Calculated properties

According to TM, a sheet of MoWS3Se in P2/m (layer count 1) (remark: doubtful) has an EA of 3.76 eV.

Measurements on HfO2 (phase not stated) find an electron affinity of 2.7 eV. At the GGA-PBEsol level, a (110)-oriented surface of ferroelectric orthorhombic hafnium oxide (film 10.9 angstroms in thickness) shows an EA of 1.81 eV.

At the GGA-PBEsol level, tungsten replacing molybdenum (W_Mo) (site 3 of 3) in a sheet of ReMo3TaS10 (substituted fraction x = 1/6) shows an EA of 4.58 eV.

At the HSE12 level, a sheet of HfSTe in P2/m (1 layer) shows an EA of 4.88 eV.